First-principles data

Within PET-OMat-S (machine-learned potential), Ti8In in I4/mmm is found to have a VRH shear modulus G of 38.47 GPa, a Hill-averaged Young's modulus of 102.2 GPa, an elastic tensor component C11 of 158.4 GPa, an elastic tensor component C12 of 62.65 GPa, an elastic tensor component C13 of 85.02 GPa and an elastic tensor component C33 of 116.2 GPa. Within hybrid DFT (HSE06), rhombohedral Al₂In₂P₃As in R3m (+1.5% biaxial strain in the (0001) plane) is found to have a relative change in the (0001) interplanar spacing of -0.788 %. LaScPt2Zn in I-4m2 (+3% biaxial strain in the (001) plane) was studied in rMS-RPBEl, where its density of states within about 0.2 eV of the Fermi energy equals 0.731 states/eV per atom, its E_strain equals 13.05 meV/atom and its mean biaxial stress (tension positive) equals 3.249 GPa. trigonal In₂GeSTe₂ in P3m1 was studied in DFT (PBEsol), where its E_form equals -0.23 eV/atom. tetragonal B₂AsP in P4̄m2 (1 + 1 superlattice) was studied in DFT (PBEsol) (remark: doubtful), where its total (electronic + ionic) dielectric constant equals 9.8. tetragonal InBaLiSb₂ in I4̄m2 was studied in DFT (PBEsol), where its E_form equals -0.68 eV/atom. Within hybrid DFT (HSE06), Cd3Zn2Se4Te in Cm is found to have a calculated energy band gap of 1.55 eV. tetragonal ordered Mg₀.₆Zn₀.₄O in I4/mmm (+5.4% shear strain between [001] and [100]) was studied in rigid-ion Morse (force field), where its E_strain equals 9.504 meV/atom and its σ_shear equals 6.044 GPa.